At the LAK on r2SCAN geometries level, an O atom (bonded to 3 In and 1 Ga; 2.74 Å from the defect) at an O vacancy (charge 0; the missing O was bonded to 2 In, 1 Ga and 1 Zn; nearest metals Zn at 1.5 Å, Ga at 1.6 Å, In at 2.3 Å, In at 2.6 Å and Zn at 3.8 Å) in low-density amorphous InGaZnO4 (5.53 g/cm³) (remark: such values missed their lab check; a learned potential made the glass) shows an oxygen-17 quadrupolar coupling C_Q of -2.55 MHz.
At the scalar-relativistic r2SCAN level, an isolated pair of neutral Si and Ba atoms (lowest electronic state found, relative to the separate atoms) (remark: not checked against measurements) shows an interaction energy at a separation of 0.6 Å of 836.7 eV, an interaction energy at a separation of 0.7 Å of 506.7 eV, an interaction energy at a separation of 0.8 Å of 320.0 eV, an interaction energy at a separation of 0.9 Å of 214.1 eV, an interaction energy at a separation of 1 Å of 149.6 eV and an interaction energy at a separation of 1.1 Å of 106.4 eV.
At the transition-state theory on ωB97M-V//PBE0-D3(BJ) level, the gas-phase reaction SiH2Br2 + NH3 → SiH2Br(NH2) + HBr (remark: not checked against measurements; the barrier from the reactants' complex may be much higher) shows a log10 of the rate per molecule in s⁻¹ at a co-reactant partial pressure of 100 Pa and 200 °C of -0.6, a log10 of the rate per molecule in s⁻¹ at a co-reactant partial pressure of 100 Pa and 300 °C of -0.1 and a log10 of the rate per molecule in s⁻¹ at a co-reactant partial pressure of 100 Pa and 400 °C of 0.2.
At the HSE06-D3(BJ)//r2SCAN+rVV10 level, the etch step (*O)2SiF2 + H2S(g) → (*O)SiF2(SH) + *OH (H2S breaking the Si-O back bond; once the site has reacted with 1 HF) on amorphous SiO2 with a surface OH density of 4.1 nm⁻² (attack on the 1.61 Å bond of the Si with pre-reaction bonds to F (1.57, 1.58 Å) and O (1.60, 1.61 Å), in a cell of 1.45 nm²) (remark: not checked against measurements; one patch of a glass that a learned potential made; one site of one small amorphous model; the surface is metastable, as it has a lower form) shows an energy change on adsorption of the intact reactant (negative if bound) of -0.44 eV, a reaction energy from separated reactants to product of 0.25 eV and a relative energy of the product at the best site found (separated reactants as zero) of 0.14 eV.
At the r²SCAN level, an In atom (bonded to 5 O; 3.78 Å from the defect) at an O vacancy holding two H (charge 0; as two H on metals; the missing O was bonded to 4 In; nearest metals In at 1.8 Å, In at 2.4 Å, In at 2.5 Å, In at 3.1 Å and In at 3.7 Å) in am-In2O3 (remark: such values missed their lab check, which had only other elements; a learned potential made the glass; the sign means little, as η is near 1) shows an indium-115 quadrupolar coupling C_Q of -127 MHz and a quadrupolar asymmetry of 0.96.
At the ωB97X-D3(BJ) level, the reactant complex of the gas-phase protolysis TiBr4 + HCOOH → Ti(HCOO)Br3 + HBr (singlet) shows a Ti-Br bond length (bond that breaks during the reaction) of 2.40 angstrom, a MBO of the Ti–Br bond that breaks in the reaction of 0.96, a H-O bond length (bond that breaks during the reaction) of 0.99 angstrom, a MBO of the H–O bond that breaks in the reaction of 0.89, a r(Ti–O) for the bond made in the reaction of 2.19 angstrom and a bond order (Mayer) of the Ti–O bond formed on going from reactants to products of 0.29.
At the r2SCAN ΔSCF on HSE06 geometries level, an Al atom (bonded to 1 H at 1.62 Å and 3 O at 1.71 to 1.81 Å; bonded to the added H; at the interface) at interstitial H (charge -1; 0.3 Å into the amorphous SiO2 from the interface) in a stack of amorphous Al2O3 on amorphous SiO2 (remark: atoms' shifts narrowly missed their lab check; one small model of the interface; includes a wider rearrangement of the stack; atoms move off their sites; the frozen core made Al's shifts 12% off in test molecules) shows an Al 2p BE shift vs. the same atom without the defect of -1.23 eV.
At the r2SCAN+rVV10 level, a Hf atom (bonded to 4 Cl, and to 3 N of the surface) of intact adsorbed HfCl4 on bare β-Si3N4(0001) (coverage 0.67 per nm²) (remark: the surface is metastable, as it has a lower form; partly dissociated, with a bond stretched by over 18%) shows a shortest Hf–Cl bond of 2.38 angstrom, a maximum Hf–Cl bond length of 2.74 angstrom, a Hf–N bond length to the surface of 2.21 angstrom and a height h above the top non-H atom of the adsorbate-free slab of 0.8 angstrom.
At the PBEsol level, the polar Pca2₁ phase of ZrO2 with 12.5 cat.% Al and 12.5 cat.% Ta (stress-free, single Zr24Al4Ta4O64 special quasirandom structure, lowest-barrier path found without constraints for polarization reversal in 32 formula units) (remark: not checked against measurements) shows an energy barrier for polarization reversal of 6.6 meV per formula unit.
According to r²SCAN, interstitial O at the coincidence interface of B20 CoSi(001) with Ru(0001) (interfacial solute density of one atom per 0.96 nm², 5:15 surface cells in coincidence at 11.6°, ruthenium layer strained by 2.5% and -1.4%) (remark: this method missed its lab check; an idealized interface, with no sites tried inside the Ru; may not be fully relaxed; the host has moments that may be an artifact; the interface was relaxed in a higher electronic state; the conductor would break within itself first) has a solute-induced change in the work of separation per solute atom in the Rice-Wang model, solute on the CoSi side after fracture (negative = embrittling) of -2.26 eV and a ΔW_sep/A, solute on the CoSi fracture surface of -0.38 J/m².
At the r2SCAN+rVV10 level, the band of the scissor of SiH2 bonded to two Si (one mode per cell) at the reacting site before the step SiH2* → Si* + H2(g) (bridging the two atoms of one dimer (Si and Si)) on otherwise clean Si(001)-(2×1) surface (cell area 2.4 nm²) (remark: not checked against measurements; this method's intensities are noisy on Si and Ge, and weak ones by twofold or more) shows an infrared intensity per cell for polarization perpendicular to the surface of 53 km/mol.
At the r2SCAN+SOC level, SrNi3Ge2 (P63/mmc) (remark: not checked against measurements) shows an e-ph coupling constant of 0.252, a transport electron-phonon coupling constant λtr along a of 0.266, a transport electron-phonon coupling constant λtr along c of 0.267 and an Allen-Dynes logarithmic average phonon frequency of 13.2 meV.
According to r²SCAN, Cu segregant at the Ta-terminated Rh(111)/WC-type TaN(0001) coincidence interface (1 solute per 1.00 nm², 16:13 surface unit cell match, twist angle 13.9°, TaN strain 1.5% and 1.5%) (remark: this method missed its lab check; an idealized interface, with no sites tried inside the TaN; the host has moments that may be an artifact; the conductor would break within itself first) has a solute-induced change in the work of separation per solute atom in the Rice-Wang model, solute on the TaN side after fracture (negative = embrittling) of -0.25 eV and a ΔW_sep/A, solute on the TaN fracture surface of -0.04 J/m².
According to ωB97X-D3(BJ), gaseous CF2Br2⁻ (doublet, anion of: dibromodifluoromethane) has a distance from the carbon centre to a ligand fluorine atom of 1.338 angstrom, a center-to-ligand d_min(C–Br) of 2.057 angstrom, a maximum centre-to-ligand C–Br distance of 2.547 angstrom, a Br–C–Br valence angle of 126 degrees, a smallest ∠(Br–C–F) of 105 degrees and a largest ∠Br–C–F of 107 degrees.
At the r²SCAN level, vacancy-mediated migration of Na in CuAl2 (copper dialuminide) (I4/mcm, tetragonal) (on the Al sublattice, in a pair with one Al vacancy) (remark: not checked against measurements) shows a solute–vacancy binding energy (positive = attractive) of 0.96 eV.
At the HSE06 ΔSCF on r2SCAN geometries level, a Ga atom (neighbours O at 1.81, 1.82, 1.86 and 2.00 Å; nearest metal Ga at 3.14 Å; 2.42 Å from the defect) at interstitial H (charge +1; as a hydroxyl; nearest metals Ga at 2.4 Å, Zn at 2.8 Å, In at 2.8 Å, In at 3.4 Å and In at 3.5 Å) in amorphous 2:3:1 indium-gallium-zinc oxide (remark: not checked against measurements; a learned potential made the glass; without the cell's charged background, about 0.2 eV higher per unit of positive charge) shows a Ga 2p chemical shift in binding energy, referenced to the average of all Ga sites in the defect-free film of 0.52 eV.